{"compound": "HgCoC4N4Se4", "space_group": "I-4", "system": "point defect B_C, doped with 25% boron", "method": "GGA-PBEsol", "total magnetization of the cell [μB]": 4, "largest atomic spin magnetic moment [μB]": 2.416}
{"compound": "lithium niobite (LiNbO2)", "system": "point defect Ir_Li, doped with 5.56% iridium", "method": "GGA-PBEsol", "total magnetization of the cell [μB]": 2, "largest atomic spin magnetic moment [μB]": 1.290}
{"compound": "CsRbSb2S4", "space_group": "C2", "system": "point defect V_Sb (q = 0) (2-fold site), 32 atoms/cell", "method": "r²SCAN", "total magnetization of the cell [μB]": 1, "largest atomic spin magnetic moment [μB]": 0.088}
{"compound": "CuSO3", "space_group": "C2/m", "system": "point defect V_Cu (q = 0), 30 atoms/cell", "method": "r2SCAN+D3(BJ)", "remark": "doubtful: the moment doesn't fit the electron count, so bands are partly filled on this k-mesh", "total magnetization of the cell [μB]": 0.764, "largest atomic spin magnetic moment [μB]": 0.569}
{"compound": "CrPd2O6", "system": "neutral O vacancy (next to 1 Cr and 2 Pd) in a sheet, 27-atom cell", "method": "TASK", "total magnetization of the cell [μB]": 6, "largest atomic spin magnetic moment [μB]": 2.610}
{"compound": "Mg3CdZn3O7", "space_group": "Cm", "system": "neutral Zn vacancy (site 1 of 3), 28-atom cell", "method": "GGA-PBEsol", "total magnetization of the cell [μB]": 2, "largest atomic spin magnetic moment [μB]": 0.393}
{"compound": "MgTiCu4", "space_group": "P4/mmm", "system": "neutral Ti vacancy, 24-atom cell", "method": "MS1", "remark": "doubtful", "total magnetization of the cell [μB]": 1.406}
{"compound": "post-perovskite NaZnF3", "system": "point defect V_Na (q = 0), 30 atoms/cell", "method": "GGA-PBEsol", "remark": "doubtful", "total magnetization of the cell [μB]": 0.333, "largest atomic spin magnetic moment [μB]": 0.047}